{"compound": "NaAgGaAlO4", "space_group": "I-4", "system": "I-4 order with 100% unlike pairs", "method": "PBEsol", "volume [Å³/atom]": 12.8}